Calculations on B bound to a monovacancy in Ta (tantalum) (space group P42/mnm, no. 136) (lowest-energy Ta site, B coordinated by 10 Ta) with DFT (r2SCAN) yield a q_Bader(B) of -1.27 e and a V_Bader(B) of 14.6 Å^3.